First-principles data

Within B2GP-PLYP-D3(BJ)//ωB97X-D3(BJ), gaseous CoMe (name: methylcobalt) (remark: not checked against measurements; spin-contaminated; an electronic state is unsure) is found to have a vertical ionisation energy (VIE) of 7.16 eV, an adiabatic IE of 7.15 eV and an EA_vert of 0.67 eV.
Within LDA, magnesium and niobium co-doped zinc blende GaN, 25 at.% Mg and 12.5 at.% Nb on the cation sublattice (0 GPa, Ga₃₀Mg₁₂Nb₆N₄₈ quasirandom supercell, single configuration) (remark: not checked against measurements) is found to have a total energy difference with respect to the wurtzite phase of 55.6 meV per formula unit.
Within LDA, a perovskite cell of 4 SrTiO₃ units with 1 of its titanium atoms replaced by hafnium (stress-free, space group P1, pseudocubic axes a ≤ b ≤ c) (remark: not checked against measurements; the cell is polar, so this may be a frozen ferroelectric's response; its symmetry isn't settled; omits the quantum motion that keeps real SrTiO3 non-polar; includes local shifts around the defects) is found to have an ionic contribution to the polarization based on formal charges of 8.4 μC cm⁻².
the gas-phase dissociative ionization e⁻ + InH2(iPr) → InH2 + iPr⁺ + 2 e⁻ was studied in PBE0-D3(BJ)//ωB97X-D3(BJ) (remark: not checked against measurements), where its thermochemical threshold E_th(0 K) equals 9.52 eV.